Q: What does r²SCAN+rVV10 give for LiSb3Te2 in P-3m1?
A: The compression modulus is 42 GPa.

Task: estimate the DFT (PBEsol) result for WRe2N in No. 187.
Answer: compression modulus 400 GPa